r2SCAN+rVV10 + transition-state theory with a kT/h prefactor gives a dangling bond on an N atom bonded to three Ga, near the Al2O3–GaN(0001) interface (1.1 Å into the GaN from interface 2, the N face, (000-1), of GaN against Al2O3, total charge 0, reaction: N-H + H′2 → N-H′ + HH′) (remark: one path at one site in one model; not checked against measurements) a log10 of the forward rate constant (s⁻¹) from the ZPE-corrected barrier at 125 °C of -9.3, a log10 of the forward rate constant (s⁻¹) from the ZPE-corrected barrier at 400 °C of 0.0, a log10 of the ZPE-corrected reverse rate constant in s⁻¹ at 125 °C of -9.1 and a log10 of the ZPE-corrected reverse rate constant in s⁻¹ at 400 °C of 0.1.
r2SCAN+rVV10 gives a free-standing (100) film of 4 cation layers cut from polar orthorhombic (Pca21) HfO2 (polar axis c, bare) (remark: not checked against measurements) a mid-film polar off-centering as a proportion of bulk, measured along the bulk off-centering direction of 53 %, an in-plane polar displacement of cations relative to anions at the film centre (magnitude) of 0.163 Å and a magnitude of the out-of-plane cation off-centering relative to the anions at the slab center of 0.000 Å.
r2SCAN+rVV10 predicts that HCHO adsorbed on Si(100)-(2×1), with one Cl on each dimer atom (coverage 0.85 per nm², intact) (remark: at best metastable, as a reacted form is lower in r2SCAN+rVV10) has a net atoms-in-molecules (Bader) charge on the adsorbate of -0.01 e and a vacuum level shift ΔE_vac due to adsorption of 0.27 eV.
B2GP-PLYP-D3(BJ)//ωB97X-D3(BJ) gives the gas-phase ion-pair formation e⁻ + iPr-amd → (CH3)2CHNCNCH(CH3)2⁺ + CH3⁻ + e⁻ (parent molecule: the neutral radical of the N,N'-diisopropylacetamidinato ligand) (remark: not checked against measurements) a thermochemical onset at 0 K of 9.24 eV.